- cesium rhodium oxide (Cs4RhO4) (space group C2/m), (010) slab, 9.9 Å film: PBEsol+SOC (remark: doubtful) largest single-site spin moment (m_max) 1.467 Bohr magnetons, largest absolute orbital contribution to an atom's magnetic moment 0.061 Bohr magnetons
- Co7Ge3Si (space group P3m1): r2SCAN+rVV10 largest single-site spin moment (m_max) 1.838 Bohr magnetons